First-principles data

crystal & symmetry & functional & theoretical largest spacing between adjacent energy levels near the Fermi level [eV] & theoretical HOMO-LUMO gap [eV] \\
\hline
CdZnGeO$_4$ & Cm, No. 8 & AM05 & 0.637 & 0.637 \\